Simulation summary

crystal, space group, system, theory, result, experiment
GaHgZr2, P4/mmm, constrained to the Zr2HgAl lattice, r2SCAN meta-GGA, N(E) within ~0.2 eV of E_F 0.687 states/eV per atom; mean Fermi velocity ⟨v_F⟩ 4.364 10⁵ m/s, -
MnBa2O3, P-3m1, -, PBEsol+SOC, magnetic moment per atom 0.83 μB/atom, -
CdZnSnO4, Pmma, -3% uniaxial strain along [001], HSE06@PBE, calculated band gap 2.16 eV, -
SiO2, P212121, "under biaxial strain of +1% in the (001) plane, other dimensions fixed", r2SCAN meta-GGA, electron effective mass m* 0.55 m₀, "SiO2 (amorphous): electron mass 0.5 m_e (film, tunnelling effective mass, thermally grown thin oxide, Fowler-Nordheim tunnelling)"
GeSn3S6Te2, P3m1, strained +1.12% in shear between [11-20] and [1-100], rev-vdW-DF2, strain energy 0.137 meV per atom; shearing stress (τ) 0.197 GPa, -
SnS3, P21/m, at 1.5 GPa, r2SCAN+rVV10, optical transition energy (median) 2.108 eV, -
Sn2Co4LuLa3, Amm2, at 3 GPa, PET-OMat-S (machine-learned potential), cell volume per atom 20.7 A^3/atom, -
NiNb2, Fmmm, constrained to the Nb2Pd lattice, r2SCAN meta-GGA, incompressibility 131 GPa, -